[r2SCAN] Rb3NiF7 [P4/mbm], O substituting for F (6-fold site), 1 in 28: length of lattice vector a = 7.938 Å, unit-cell parameter c = 5.852 Å, mean distance between the dopant and its 6 nearest neighbours = 3.040 Å, ΔV_atom/V_atom = 0.504 %
[PBEsol] Fe₆PtPdNi₂ [P4mm], chromium substitutional on iron (site 3 of 6), x_Cr = 16.7%: length of lattice vector a = 2.631 Å, unit-cell parameter c = 17.22 Å, mean distance between the dopant and its 12 nearest neighbours = 2.577 Å, ΔV_atom/V_atom = -0.517 %
[r2SCAN] Ga₄Al₂As₃Sb₃ [P3m1]: length of lattice vector a = 4.183 Å, unit-cell parameter c = 20.52 Å
[r2SCAN] Pd₃PtCd₂ [P4/mmm]: length of lattice vector a = 2.941 Å, unit-cell parameter c = 11.25 Å, mass per unit volume = 12.62 g/cm3, mean nearest-neighbour distance = 2.791 Å, average distance from Cd to its 12 nearest neighbors = 2.855 Å